## Nb₃Co₃Ge₂Si in P6̄2m, biaxially strained by -1% in the (101̄0) plane
LDA results
magnetic moment: 0.00 Bohr magnetons per atom